Fe2CoNiB2 [Fmm2] by PBEsol → density of states N(E) averaged over approximately EF ± 0.2 eV 0.994 states/eV per atom, spin polarization around the Fermi energy -29.33 %, maximum local spin moment 1.664 Bohr magnetons
Pt5PdSi3 [C2] by r2SCAN → density of states N(E) averaged over approximately EF ± 0.2 eV 0.266 states/eV per atom
TiVSi2 [Cmmm], (0 1 0) slab, 4.2 Å film by PBEsol → density of states N(E) averaged over approximately EF ± 0.2 eV 0.822 states/eV per atom
TiCuAl2 [Pmn21], (100) surface, 6.2 Å film by PBE → density of states N(E) averaged over approximately EF ± 0.2 eV 0.667 states/eV per atom